First-principles data

compound & space group & system & functional & result \\
\hline
Pt5Ni & P4/mmm, #123 & ferromagnetic (110) planes stacked antiferromagnetically & GGA-PBEsol & theoretical density 20.09 g/cm³; average nearest-neighbor distance 2.661 Å \\
C12H16Cl4N2O6Pt & P-1 & at 8 GPa & r2SCAN+D3(BJ) & lowest optical phonon frequency at Γ (imaginary shown as negative) 65.80 cm⁻¹ \\
Cd3Zn3SSe5 & Cm, #8 & - & B3LYP & calculated min. direct gap 2.145 eV \\
Au3Cu & I4/mmm, #139 & - & r2SCAN+SOC & DOS within ~0.2 eV of E_F 0.263 states/eV per atom; Fermi-surface average of v_F 11.48 10⁵ m/s \\